WZ AlAs, neutral arsenic interstitial (As_{i}), 36-atom cell, Al-rich by PBEsol -> defect formation energy 3.55 eV